Relaxed structures from a DFT study of NbAl3 (I4/mmm); D022 structure, under a constant hydrostatic pressure of 4 GPa, in tension along [001]

They can include metastable forms, forms that only their symmetry keeps from distorting, and reference structures, such as a clean host or a free molecule. Many lattices were held, and may come from another functional.

The crystal (NbAl3), relaxed in r2SCAN with the lattice free, under a hydrostatic pressure of 4 GPa:
{"group": "I4/mmm", "cell": {"a": 3.798, "c": 8.488}, "sites": [["Al", "2b", 0, 0, 0.5], ["Al", "4d", 0, 0.5, 0.25], ["Nb", "2a", 0, 0, 0]]}

The crystal (NbAl3), relaxed in r2SCAN with its tensile strain held at 1% and its other strains free, under a hydrostatic pressure of 4 GPa:
{"group": "I4/mmm", "cell": {"a": 3.792, "c": 8.573}, "sites": [["Al", "2b", 0, 0, 0.5], ["Al", "4d", 0, 0.5, 0.25], ["Nb", "2a", 0, 0, 0]]}

The crystal (NbAl3), relaxed in r2SCAN with its tensile strain held at 2.5% and its other strains free, under a hydrostatic pressure of 4 GPa:
{"group": "I4/mmm", "cell": {"a": 3.785, "c": 8.701}, "sites": [["Al", "2b", 0, 0, 0.5], ["Al", "4d", 0, 0.5, 0.25], ["Nb", "2a", 0, 0, 0]]}

The crystal (NbAl3), relaxed in r2SCAN with its tensile strain held at 5% and its other strains free, under a hydrostatic pressure of 4 GPa:
{"group": "I4/mmm", "cell": {"a": 3.775, "c": 8.913}, "sites": [["Al", "2b", 0, 0, 0.5], ["Al", "4d", 0, 0.5, 0.25], ["Nb", "2a", 0, 0, 0]]}

The crystal (NbAl3), relaxed in r2SCAN with its tensile strain held at 7.5% and its other strains free, under a hydrostatic pressure of 4 GPa:
{"group": "I4/mmm", "cell": {"a": 3.766, "c": 9.125}, "sites": [["Al", "2b", 0, 0, 0.5], ["Al", "4d", 0, 0.5, 0.25], ["Nb", "2a", 0, 0, 0]]}

The crystal (NbAl3), relaxed in r2SCAN with its tensile strain held at 10% and its other strains free, under a hydrostatic pressure of 4 GPa:
{"group": "I4/mmm", "cell": {"a": 3.76, "c": 9.337}, "sites": [["Al", "2b", 0, 0, 0.5], ["Al", "4d", 0, 0.5, 0.25], ["Nb", "2a", 0, 0, 0]]}

The crystal (NbAl3), relaxed in r2SCAN with its tensile strain held at 12.5% and its other strains free, under a hydrostatic pressure of 4 GPa:
{"group": "I4/mmm", "cell": {"a": 3.754, "c": 9.549}, "sites": [["Al", "2b", 0, 0, 0.5], ["Al", "4d", 0, 0.5, 0.25], ["Nb", "2a", 0, 0, 0]]}

The crystal (NbAl3), relaxed in r2SCAN with its tensile strain held at 15% and its other strains free, under a hydrostatic pressure of 4 GPa:
{"group": "I4/mmm", "cell": {"a": 3.748, "c": 9.762}, "sites": [["Al", "2b", 0, 0, 0.5], ["Al", "4d", 0, 0.5, 0.25], ["Nb", "2a", 0, 0, 0]]}

The crystal (NbAl3), relaxed in r2SCAN with its tensile strain held at 17.5% and its other strains free, under a hydrostatic pressure of 4 GPa:
{"group": "I4/mmm", "cell": {"a": 3.743, "c": 9.974}, "sites": [["Al", "2b", 0, 0, 0.5], ["Al", "4d", 0, 0.5, 0.25], ["Nb", "2a", 0, 0, 0]]}

The crystal (NbAl3), relaxed in r2SCAN with its tensile strain held at 20% and its other strains free, under a hydrostatic pressure of 4 GPa:
{"group": "I4/mmm", "cell": {"a": 3.737, "c": 10.186}, "sites": [["Al", "2b", 0, 0, 0.5], ["Al", "4d", 0, 0.5, 0.25], ["Nb", "2a", 0, 0, 0]]}

The crystal (NbAl3), relaxed in r2SCAN with its tensile strain held at 22.5% and its other strains free, under a hydrostatic pressure of 4 GPa:
{"group": "I4/mmm", "cell": {"a": 3.732, "c": 10.398}, "sites": [["Al", "2b", 0, 0, 0.5], ["Al", "4d", 0, 0.5, 0.25], ["Nb", "2a", 0, 0, 0]]}

The crystal (NbAl3), relaxed in r2SCAN with its tensile strain held at 27.5% and its other strains free, under a hydrostatic pressure of 4 GPa:
{"group": "I4/mmm", "cell": {"a": 3.722, "c": 10.823}, "sites": [["Al", "2b", 0, 0, 0.5], ["Al", "4d", 0, 0.5, 0.25], ["Nb", "2a", 0, 0, 0]]}

The crystal (NbAl3), relaxed in r2SCAN with its tensile strain held at 30% and its other strains free, under a hydrostatic pressure of 4 GPa:
{"group": "I4/mmm", "cell": {"a": 3.717, "c": 11.035}, "sites": [["Al", "2b", 0, 0, 0.5], ["Al", "4d", 0, 0.5, 0.25], ["Nb", "2a", 0, 0, 0]]}

The crystal (NbAl3), relaxed in r2SCAN with its tensile strain held at 32.5% and its other strains free, under a hydrostatic pressure of 4 GPa:
{"group": "I4/mmm", "cell": {"a": 3.713, "c": 11.247}, "sites": [["Al", "2b", 0, 0, 0.5], ["Al", "4d", 0, 0.5, 0.25], ["Nb", "2a", 0, 0, 0]]}

The crystal (NbAl3), relaxed in r2SCAN with its tensile strain held at 25% and its other strains free, under a hydrostatic pressure of 4 GPa:
{"group": "I4/mmm", "cell": {"a": 3.727, "c": 10.61}, "sites": [["Al", "2b", 0, 0, 0.5], ["Al", "4d", 0, 0.5, 0.25], ["Nb", "2a", 0, 0, 0]]}

The crystal (NbAl3), relaxed in PBEsol with the lattice free, under a hydrostatic pressure of 4 GPa:
{"group": "I4/mmm", "cell": {"a": 3.79, "c": 8.485}, "sites": [["Al", "2b", 0, 0, 0.5], ["Al", "4d", 0, 0.5, 0.25], ["Nb", "2a", 0, 0, 0]]}

The crystal (NbAl3), relaxed in PBEsol with its tensile strain held at 1% and its other strains free, under a hydrostatic pressure of 4 GPa:
{"group": "I4/mmm", "cell": {"a": 3.785, "c": 8.57}, "sites": [["Al", "2b", 0, 0, 0.5], ["Al", "4d", 0, 0.5, 0.25], ["Nb", "2a", 0, 0, 0]]}

The crystal (NbAl3), relaxed in PBEsol with its tensile strain held at 2.5% and its other strains free, under a hydrostatic pressure of 4 GPa:
{"group": "I4/mmm", "cell": {"a": 3.777, "c": 8.697}, "sites": [["Al", "2b", 0, 0, 0.5], ["Al", "4d", 0, 0.5, 0.25], ["Nb", "2a", 0, 0, 0]]}

The crystal (NbAl3), relaxed in PBEsol with its tensile strain held at 5% and its other strains free, under a hydrostatic pressure of 4 GPa:
{"group": "I4/mmm", "cell": {"a": 3.767, "c": 8.909}, "sites": [["Al", "2b", 0, 0, 0.5], ["Al", "4d", 0, 0.5, 0.25], ["Nb", "2a", 0, 0, 0]]}

The crystal (NbAl3), relaxed in PBEsol with its tensile strain held at 7.5% and its other strains free, under a hydrostatic pressure of 4 GPa:
{"group": "I4/mmm", "cell": {"a": 3.759, "c": 9.121}, "sites": [["Al", "2b", 0, 0, 0.5], ["Al", "4d", 0, 0.5, 0.25], ["Nb", "2a", 0, 0, 0]]}

The crystal (NbAl3), relaxed in PBEsol with its tensile strain held at 10% and its other strains free, under a hydrostatic pressure of 4 GPa:
{"group": "I4/mmm", "cell": {"a": 3.752, "c": 9.334}, "sites": [["Al", "2b", 0, 0, 0.5], ["Al", "4d", 0, 0.5, 0.25], ["Nb", "2a", 0, 0, 0]]}

The crystal (NbAl3), relaxed in PBEsol with its tensile strain held at 12.5% and its other strains free, under a hydrostatic pressure of 4 GPa:
{"group": "I4/mmm", "cell": {"a": 3.746, "c": 9.546}, "sites": [["Al", "2b", 0, 0, 0.5], ["Al", "4d", 0, 0.5, 0.25], ["Nb", "2a", 0, 0, 0]]}

The crystal (NbAl3), relaxed in PBEsol with its tensile strain held at 15% and its other strains free, under a hydrostatic pressure of 4 GPa:
{"group": "I4/mmm", "cell": {"a": 3.74, "c": 9.758}, "sites": [["Al", "2b", 0, 0, 0.5], ["Al", "4d", 0, 0.5, 0.25], ["Nb", "2a", 0, 0, 0]]}

The crystal (NbAl3), relaxed in PBEsol with its tensile strain held at 17.5% and its other strains free, under a hydrostatic pressure of 4 GPa:
{"group": "I4/mmm", "cell": {"a": 3.734, "c": 9.97}, "sites": [["Al", "2b", 0, 0, 0.5], ["Al", "4d", 0, 0.5, 0.25], ["Nb", "2a", 0, 0, 0]]}

The crystal (NbAl3), relaxed in PBEsol with its tensile strain held at 20% and its other strains free, under a hydrostatic pressure of 4 GPa:
{"group": "I4/mmm", "cell": {"a": 3.729, "c": 10.182}, "sites": [["Al", "2b", 0, 0, 0.5], ["Al", "4d", 0, 0.5, 0.25], ["Nb", "2a", 0, 0, 0]]}

The crystal (NbAl3), relaxed in PBEsol with its tensile strain held at 22.5% and its other strains free, under a hydrostatic pressure of 4 GPa:
{"group": "I4/mmm", "cell": {"a": 3.723, "c": 10.394}, "sites": [["Al", "2b", 0, 0, 0.5], ["Al", "4d", 0, 0.5, 0.25], ["Nb", "2a", 0, 0, 0]]}

The crystal (NbAl3), relaxed in PBEsol with its tensile strain held at 25% and its other strains free, under a hydrostatic pressure of 4 GPa:
{"group": "I4/mmm", "cell": {"a": 3.719, "c": 10.606}, "sites": [["Al", "2b", 0, 0, 0.5], ["Al", "4d", 0, 0.5, 0.25], ["Nb", "2a", 0, 0, 0]]}

The crystal (NbAl3), relaxed in PBEsol with its tensile strain held at 30% and its other strains free, under a hydrostatic pressure of 4 GPa:
{"group": "I4/mmm", "cell": {"a": 3.71, "c": 11.031}, "sites": [["Al", "2b", 0, 0, 0.5], ["Al", "4d", 0, 0.5, 0.25], ["Nb", "2a", 0, 0, 0]]}

The crystal (NbAl3), relaxed in PBEsol with its tensile strain held at 32.5% and its other strains free, under a hydrostatic pressure of 4 GPa:
{"group": "I4/mmm", "cell": {"a": 3.705, "c": 11.243}, "sites": [["Al", "2b", 0, 0, 0.5], ["Al", "4d", 0, 0.5, 0.25], ["Nb", "2a", 0, 0, 0]]}

The crystal (NbAl3), relaxed in PBEsol with its tensile strain held at 27.5% and its other strains free, under a hydrostatic pressure of 4 GPa:
{"group": "I4/mmm", "cell": {"a": 3.714, "c": 10.818}, "sites": [["Al", "2b", 0, 0, 0.5], ["Al", "4d", 0, 0.5, 0.25], ["Nb", "2a", 0, 0, 0]]}

The crystal (NbAl3), relaxed in RPBE with the lattice free, under a hydrostatic pressure of 4 GPa:
{"group": "I4/mmm", "cell": {"a": 3.836, "c": 8.584}, "sites": [["Al", "2b", 0, 0, 0.5], ["Al", "4d", 0, 0.5, 0.25], ["Nb", "2a", 0, 0, 0]]}

The crystal (NbAl3), relaxed in RPBE with its tensile strain held at 1% and its other strains free, under a hydrostatic pressure of 4 GPa:
{"group": "I4/mmm", "cell": {"a": 3.831, "c": 8.67}, "sites": [["Al", "2b", 0, 0, 0.5], ["Al", "4d", 0, 0.5, 0.25], ["Nb", "2a", 0, 0, 0]]}

The crystal (NbAl3), relaxed in RPBE with its tensile strain held at 2.5% and its other strains free, under a hydrostatic pressure of 4 GPa:
{"group": "I4/mmm", "cell": {"a": 3.823, "c": 8.799}, "sites": [["Al", "2b", 0, 0, 0.5], ["Al", "4d", 0, 0.5, 0.25], ["Nb", "2a", 0, 0, 0]]}

The crystal (NbAl3), relaxed in RPBE with its tensile strain held at 5% and its other strains free, under a hydrostatic pressure of 4 GPa:
{"group": "I4/mmm", "cell": {"a": 3.813, "c": 9.014}, "sites": [["Al", "2b", 0, 0, 0.5], ["Al", "4d", 0, 0.5, 0.25], ["Nb", "2a", 0, 0, 0]]}

The crystal (NbAl3), relaxed in RPBE with its tensile strain held at 7.5% and its other strains free, under a hydrostatic pressure of 4 GPa:
{"group": "I4/mmm", "cell": {"a": 3.804, "c": 9.228}, "sites": [["Al", "2b", 0, 0, 0.5], ["Al", "4d", 0, 0.5, 0.25], ["Nb", "2a", 0, 0, 0]]}

The crystal (NbAl3), relaxed in RPBE with its tensile strain held at 10% and its other strains free, under a hydrostatic pressure of 4 GPa:
{"group": "I4/mmm", "cell": {"a": 3.797, "c": 9.443}, "sites": [["Al", "2b", 0, 0, 0.5], ["Al", "4d", 0, 0.5, 0.25], ["Nb", "2a", 0, 0, 0]]}

The crystal (NbAl3), relaxed in RPBE with its tensile strain held at 12.5% and its other strains free, under a hydrostatic pressure of 4 GPa:
{"group": "I4/mmm", "cell": {"a": 3.791, "c": 9.657}, "sites": [["Al", "2b", 0, 0, 0.5], ["Al", "4d", 0, 0.5, 0.25], ["Nb", "2a", 0, 0, 0]]}

The crystal (NbAl3), relaxed in RPBE with its tensile strain held at 15% and its other strains free, under a hydrostatic pressure of 4 GPa:
{"group": "I4/mmm", "cell": {"a": 3.786, "c": 9.872}, "sites": [["Al", "2b", 0, 0, 0.5], ["Al", "4d", 0, 0.5, 0.25], ["Nb", "2a", 0, 0, 0]]}

The crystal (NbAl3), relaxed in RPBE with its tensile strain held at 17.5% and its other strains free, under a hydrostatic pressure of 4 GPa:
{"group": "I4/mmm", "cell": {"a": 3.78, "c": 10.087}, "sites": [["Al", "2b", 0, 0, 0.5], ["Al", "4d", 0, 0.5, 0.25], ["Nb", "2a", 0, 0, 0]]}

The crystal (NbAl3), relaxed in RPBE with its tensile strain held at 20% and its other strains free, under a hydrostatic pressure of 4 GPa:
{"group": "I4/mmm", "cell": {"a": 3.775, "c": 10.301}, "sites": [["Al", "2b", 0, 0, 0.5], ["Al", "4d", 0, 0.5, 0.25], ["Nb", "2a", 0, 0, 0]]}

The crystal (NbAl3), relaxed in RPBE with its tensile strain held at 22.5% and its other strains free, under a hydrostatic pressure of 4 GPa:
{"group": "I4/mmm", "cell": {"a": 3.769, "c": 10.516}, "sites": [["Al", "2b", 0, 0, 0.5], ["Al", "4d", 0, 0.5, 0.25], ["Nb", "2a", 0, 0, 0]]}

The crystal (NbAl3), relaxed in RPBE with its tensile strain held at 27.5% and its other strains free, under a hydrostatic pressure of 4 GPa:
{"group": "I4/mmm", "cell": {"a": 3.76, "c": 10.945}, "sites": [["Al", "2b", 0, 0, 0.5], ["Al", "4d", 0, 0.5, 0.25], ["Nb", "2a", 0, 0, 0]]}

The crystal (NbAl3), relaxed in RPBE with its tensile strain held at 30% and its other strains free, under a hydrostatic pressure of 4 GPa:
{"group": "I4/mmm", "cell": {"a": 3.755, "c": 11.16}, "sites": [["Al", "2b", 0, 0, 0.5], ["Al", "4d", 0, 0.5, 0.25], ["Nb", "2a", 0, 0, 0]]}

The crystal (NbAl3), relaxed in RPBE with its tensile strain held at 32.5% and its other strains free, under a hydrostatic pressure of 4 GPa:
{"group": "I4/mmm", "cell": {"a": 3.751, "c": 11.374}, "sites": [["Al", "2b", 0, 0, 0.5], ["Al", "4d", 0, 0.5, 0.25], ["Nb", "2a", 0, 0, 0]]}

The crystal (NbAl3), relaxed in RPBE with its tensile strain held at 25% and its other strains free, under a hydrostatic pressure of 4 GPa:
{"group": "I4/mmm", "cell": {"a": 3.764, "c": 10.73}, "sites": [["Al", "2b", 0, 0, 0.5], ["Al", "4d", 0, 0.5, 0.25], ["Nb", "2a", 0, 0, 0]]}
